compound	symmetry	case	functional	E<sub>f</sub> [eV atom⁻¹]	experiment
SrCu<sub>2</sub>As<sub>2</sub>	C2/m	non-spin-polarized	DFT-r2SCAN	-0.61	-
α-strontium cyanamide	-	-	r²SCAN+rVV10	-1.01	SrCN2 (phase not stated): formation enthalpy = -0.786 eV/atom (298 K)
TaW<sub>3</sub>Si<sub>8</sub>	P4/mmm	-	DFT-r2SCAN	-0.32	-
Ni<sub>2</sub>Pt	Immm	-	DFT-r2SCAN	-0.09	-
Cu3Se4	Amm2	-	DFT-r2SCAN	-0.10	-
Sr6Mg23Zn	Fm-3m	-	DFT-r2SCAN	-0.07	-
Al<sub>2</sub>HfO<sub>5</sub>	P2<sub>1</sub>/c	-	DFT-r2SCAN	-3.43	-
Sc<sub>2</sub>CoBe<sub>3</sub>	R-3m	-	DFT-r2SCAN	-0.17	-
LiCuSn2Te3	R3m	-	DFT-HSE06	-0.41	-
ScInSb<sub>2</sub>B<sub>3</sub>N<sub>3</sub>Te<sub>6</sub>	P3	-	rev-vdW-DF2	-0.75	-
Gd<sub>3</sub>CuO<sub>6</sub>	P-1	-	r²SCAN+U	-3.02	-
Ba<sub>10</sub>O<sub>9</sub>	P4/mmm	-	r²SCAN+rVV10	-2.65	-
Zr<sub>5</sub>Pt<sub>2</sub>Au<sub>3</sub>In<sub>3</sub>Sn<sub>2</sub>	Imm2	-	HSEsol	-0.85	-
NaCaTi2W2FeCo3As6	Pm	-	DFT-r2SCAN	-0.57	-
PbCdTe<sub>2</sub>	P-42<sub>1</sub>m	-	r²SCAN+rVV10	-0.40	-
Gd<sub>2</sub>Mn<sub>2</sub>Ni<sub>5</sub>Cu<sub>3</sub>	R3m	-	DFT-r2SCAN	-0.24	-